Computed values

formula, space group, system, theory, average outward relaxation of the first-neighbor shell around the defect [Å], maximum host-atom displacement Δr_max [Å]
Ag₂CuSiS₄, I-4, "V(Cu)[0] center, 32-atom host supercell", r²SCAN, -0.044, 0.123
Ga₅Al₃As₈, R3m, "As(Ga)[0] center (site 3 of 5), 48-atom host supercell", r²SCAN, 0.142, 0.220